Calculated properties

Crystal, Space group, Method, Incompressibility [GPa], measured
TlDyTe2, R-3m, r2SCAN+rVV10, 37, -
ScZr2Co3, P-3m1, DFT-r2SCAN, 127, -
Fe3ZnAl4, P4/mmm, DFT-r2SCAN, 127, -
SrMgCr2O8, P-3m1, DFT-r2SCAN, 69, -
Ba4ScRu3O12, R-3m, DFT-r2SCAN, 125, -
Ag4GaAl8, Pm, DFT-r2SCAN, 82, -
ZnAl2Se4, P-42m, DFT-r2SCAN, 50, "ZnAl2Se4 (defect chalcopyrite, I-4): bulk modulus 43.7 GPa (second-order Birch-Murnaghan fit, high-pressure X-ray diffraction)"
ZnMoF5, P21/c, r2SCAN+U, 18, -
CdInSbSe, R3m, r2SCAN+rVV10, 48, -
AgAu6Ge, P4/mmm, DFT-r2SCAN, 131, -
Mg2WMoO6, P21/c, r2SCAN+U, 192, -
Y8BSe4S3, R-3m, DFT-r2SCAN, 86, -